Within r²SCAN+rVV10, Rb3TaCl7 [#127] is found to have a nearest-neighbour Ta–Cl distance of 2.39 Å and a nearest-neighbour Rb–Cl distance of 3.30 Å.